First-principles data

crystal, system, theory, remark, result
amorphous In-Ga-Zn oxide (In:Ga:Zn = 1:3:2), "O atom (neighbours Ga at 1.86 Å (which has 4 O), Ga at 1.88 Å (4 O), Zn at 1.95 Å (4 O); 2.39 Å from the defect) at an O vacancy (charge 0; the missing O was bonded to 2 In, 1 Ga and 1 Zn; nearest metals In at 1.8 Å, In at 1.9 Å, Ga at 2.2 Å, Zn at 2.5 Å and Ga at 3.6 Å), 1 eV broadening, energy scale calibrated to ZnO's measured peak", r²SCAN with a full core hole, not checked against measurements; a learned potential made the glass, absolute height of the 1st of 3 peaks in the oxygen K-edge absorption spectrum 1.19 Mb; peak absorption cross section at the oxygen K edge (2nd peak out of 3) 0.56 Mb; absolute height of the 3rd of 3 oxygen K-edge absorption peaks 0.48 Mb
amorphous InGaZnO4 of low density (5.24 g/cm³), "O atom (neighbours Ga at 1.89 Å (which has 4 O), In at 2.03 Å (4 O), Zn at 2.09 Å (4 O); 2.01 Å from the defect) at an O vacancy (charge 0; the missing O was bonded to 1 In, 2 Ga and 1 Zn; nearest metals Zn at 1.7 Å, Ga at 1.8 Å, Ga at 1.9 Å, In at 2.5 Å and Zn at 3.7 Å), 1 eV broadening, energy scale calibrated to ZnO's measured peak", LAK with a full core hole on r²SCAN geometries, not checked against measurements; a learned potential made the glass, absolute height of the 1st of 3 peaks in the oxygen K-edge absorption spectrum 0.75 Mb; peak absorption cross section at the oxygen K edge (2nd peak out of 3) 0.78 Mb; absolute height of the 3rd of 3 oxygen K-edge absorption peaks 0.60 Mb
amorphous In-Ga-Zn-O (In:Ga:Zn = 2:1:1), "O atom (neighbours Zn at 1.97 Å (which has 4 O), In at 2.13 Å (5 O), In at 2.19 Å (5 O), In at 2.22 Å (5 O)), defect-free, melt-quenched sample 1, broadened by 1 eV, energy scale aligned to the experimental peak of ZnO", r²SCAN with half a core hole, not checked against measurements; a learned potential made the glass, absolute height of the 1st of 2 peaks in the oxygen K-edge absorption spectrum 1.20 Mb; peak absorption cross section at the oxygen K edge (2nd peak out of 2) 1.32 Mb
Ga2O3 in the amorphous phase, "O atom (neighbours Ga at 1.83 Å (which has 4 O), Ga at 1.99 Å (5 O), Ga at 2.09 Å (5 O), Ga at 2.09 Å (5 O)), defect-free, melt-quenched sample 3, broadened by 1 eV, energy scale aligned to the experimental peak of ZnO", r²SCAN with half a core hole, not checked against measurements; a learned potential made the glass, absolute height of the 1st of 2 peaks in the oxygen K-edge absorption spectrum 1.24 Mb; peak absorption cross section at the oxygen K edge (2nd peak out of 2) 1.08 Mb